DFT results

a 5-atom Nb cluster on TiN(111), with a full layer of NH in the places of the next N
functional: r²SCAN+rVV10
remark: an idealized termination; this method missed its lab check; reactions weren't searched for, so a lower one may exist
energy of the configuration with broken surface bonds relative to the lowest-energy intact one: -9.92 eV

reaction Hf(CH3OH)(MeCp)2N* → Hf(MeCp)2N* + CH3OH* on Hf/N-terminated HfN(100)
functional: RPBE//rev-vdW-DF2
forward barrier E$_a$,fwd, referenced to the adsorbed reactant: 0.09 eV